When an isolated W adatom on Ru(0001) whose top layer contains Zr at a fraction of 1/4 is calculated with r²SCAN+rVV10 (remark: the added element's arrangement is assumed), the shortest interatomic distance to Ru at the top of the lowest hopping barrier is 2.19 Å, the saddle-point height over the outermost atom of the clean surface, lowest-energy hopping path is 1.42 Å, the atoms-in-molecules (AIM) charge at the saddle point of the minimum-barrier hop is 0.04 e and the absolute Hirshfeld spin moment of the adatom at the saddle point of the easiest hop is 0.00 μ_B.